Computed values

(001) K2SCl6 surface (C2/m), thickness t = 11.1 Å | DFT-HSE06 | ionization energy: 6.8 eV
(10-10) CaCuBi surface (P6_3mc), thickness t = 8.0 Å | DFT-PBEsol | ionization energy: 3.9 eV
(010) Sr2ZnGeN surface (P2_1/m), thickness t = 3.8 Å | HISS | ionization energy: 2.7 eV
(110) chalcopyrite CuBSe2 surface, thickness t = 3.7 Å | WC | ionization energy: 5.7 eV
Hf3TiSe8 (R-3m), free-standing 2D crystal, 1L | HSEsol | ionization energy: 5.9 eV
SnB2O3F2 (P31m), free-standing 2D crystal, number of layers: 2 | r2SCAN+rVV10 (remark: doubtful) | ionization energy: 10.5 eV
Y2Sc2AlN5 (C2/m), (100) surface, 14.1 Å film | r2SCAN+SOC | ionization energy: 2.8 eV
rubidium ozonide (RbO3) (P2_1/c), (001) face, thickness t = 7.4 Å | EV93 | ionization energy: 3.7 eV
(110) SrHN surface (I4mm), thickness t = 10.6 Å | DFT-PBEsol | ionization energy: 2.4 eV
(100) AgBiSTe surface (P4/nmm), thickness t = 9.4 Å | r2SCAN+SOC | ionization energy: 5.4 eV
diphosphorus trisulfide (P2S3) (Pmn2_1), free-standing 2D crystal, 1L | r2SCAN+D3(BJ) | ionization energy: 6.3 eV
(100) Ag2Al2SSe3 surface (C2), thickness t = 5.4 Å | DFT-r2SCAN | ionization energy: 6.4 eV
Pt4S3Se5, free-standing 2D crystal | DFT (LDA) (remark: doubtful) | ionization energy: 6.0 eV
(010) In2ZrF6 surface (C2/m), thickness t = 7.7 Å | DFT-HSE06 | ionization energy: 7.3 eV
(10-10) Cs2InBiI6 surface (R-3), thickness t = 5.1 Å | DFT-HSE06 | ionization energy: 5.4 eV
(100) Cd2SeTe surface (Pmn2_1), thickness t = 6.7 Å | DFT (LDA) | ionization energy: 5.6 eV
PuOF (P4/nmm), (100) surface, 9.8 Å film | DFT-r2SCAN | ionization energy: 2.0 eV
ZrSnO4 (C2/c), (001) surface, 7.6 Å film | DFT-r2SCAN | ionization energy: 6.7 eV
ScSeS (P-1), (100) surface, 7.4 Å film | DFT-PBEsol | ionization energy: 4.5 eV
(100) Tl2HgGeTe4 surface (I-42m), thickness t = 4.2 Å | N12 | ionization energy: 4.7 eV
(010) YAsSe surface (Pnma), thickness t = 7.7 Å | WC | ionization energy: 4.9 eV
potassium tetrafluoromanganate(III) (KMnF4) (P2_1/c), (010) face, thickness t = 3.8 Å | PBEsol+U | ionization energy: 7.2 eV
VNICl3 (P-1), sheet, 1 layer | rev-vdW-DF2 | ionization energy: 6.6 eV
(010) α-HGaO2 surface, thickness t = 7.4 Å | DFT-r2SCAN | ionization energy: 6.9 eV